Simulation summary

A (101)-oriented surface of Bi$_{2}$Th (#129) (Bi termination above Bi and Th) was studied in r²SCAN+rVV10, where its work function equals 4.65 eV.